Simulation summary

Task: estimate the RPBE on rescaled PBEsol geometries result for adsorbed atomic Br on the (111) surface of Cu (Fm-3m) (unreconstructed, with the B step (close-packed, with a triangular microfacet), on the vicinal (332) surface with terraces 11.7 Å wide, one Br per 7.6 Å of step, with Br at the step, bonded to 2 Cu of the step's edge) (remark: not checked against measurements).
Answer: energy relative to its best terrace site -0.30 eV

Task: estimate the GGA-PBEsol result for atomic nitrogen adsorbed on the (110) surface of RuAl (Pm-3m) (unreconstructed vicinal (5 4 -1) surface, steps along [1-11], 10.9 Å terraces, one N per 10.3 Å of step, N at the step bonded to 1 terrace, 1 step-edge and 1 step-foot Ru and 1 step-foot Al) (remark: not checked against measurements).
Answer: energy relative to its best terrace site -0.25 eV